Simulation summary

compound; case; theory; remark; result
a-O0.6In0.4; Pd_In defect, arithmetic mean over sites; DFT-HSE06; "this method failed its lab check; a learned potential made the glass; only 2 of 6 sites gave a value"; "(-2/-3) defect level above the top of the valence band 3.40 eV; (-2/-3) defect level below the bottom of the conduction band -1.34 eV"
a-As0.5Te0.3Sb0.1Sn0.1; -; r2SCAN+rVV10; "a learned potential made the glass; its conductivities tend to be high"; "κ_min (Cahill-Pohl, 300 K) 0.30 W/m·K; Cahill–Pohl κ_min(T → ∞) 0.30 W/m·K; v_L 2.50 km s⁻¹; S-wave velocity 1.38 km s⁻¹"